{"compound": "cubic NiAl", "space_group": "Pm-3m", "system": "Mg in solid solution, rich limits set by the pure elements or spontaneous vacancies, ignoring other compounds", "method": "RPBE on r²SCAN geometries", "remark": "the same calculation in r2SCAN missed its lab check; this route is in doubt", "equilibrium Ea for Ni-vacancy-assisted diffusion from the ground-state site, Ni-rich [eV]": 5.76, "equilibrium activation energy for diffusion by the Al vacancy mechanism, relative to its most stable site (Ni-rich limit) [eV]": 2.50, "equilibrium activation energy for diffusion by the Ni vacancy mechanism, relative to its most stable site (Al-rich limit) [eV]": 2.63, "equilibrium Ea for Al-vacancy-assisted diffusion from the ground-state site, Al-rich [eV]": 3.54}